r2SCAN run on Pd-Au compound PdAu8 (I4/mmm), (110) face, 18.2 Å thick film finished: mean NN distance = 2.861 Å, film thickness t from the outermost nuclear positions = 16.31 Å, minimum interatomic distance = 2.846 Å
r2SCAN run on Y4PdCu2Zn (R-3m), (11-20) surface, 7.3 Å film finished: surface energy = 1.2 J m⁻²
HSE06 run on titanium cobalt silicide Ti2Co3Si (P6_3/mmc) (remark: doubtful: it includes the strain energy of another functional's geometry) finished: ΔEf = -0.3 eV per atom
HSE06 run on LiSr4Ta3O12 (Im-3m) finished: cell length a = 8.044 Å, mass density = 6.968 g/cm3, mean NN distance = 2.135 Å, average bond length from Ta to its 6 closest atoms = 1.975 Å
r2SCAN run on Sr-Zn-In compound SrZn2In (R3m), (11-20) face, 8.8 Å thick film finished: work function Φ = 3.5 eV
r2SCAN run on Ba-Sn compound BaSn3 (I4/mmm) finished: mass density = 6.445 g/cm3, mean NN distance = 3.144 Å, cell length a = 8.677 Å, lattice parameter c = 13.51 Å, average bond length from Sn to its 5 closest atoms = 3.110 Å
PBEsol run on Ti-Pd compound TiPd, (100)-oriented film, t ≈ 11 Å, outermost Pd atoms replaced with Au finished: electronic DOS in a window of about ±0.2 eV centered on the Fermi energy = 1.393 states/eV per atom
HSE06 run on copper germanide Cu5Ge (C2/m), (100) face, 11.4 Å thick film finished: electronic DOS in a window of about ±0.2 eV centered on the Fermi energy = 0.222 states/eV per atom